Ag_Zr in a-Ru50Zr50, mean value over the sites sampled by PBEsol on r²SCAN geometries (remark: not checked against measurements; a learned potential made the glass; only 1 site gave a value; sites were chosen for an easy hop of the host's atom) => binding energy to a neighbouring Zr vacancy (positive if they attract) -0.03 eV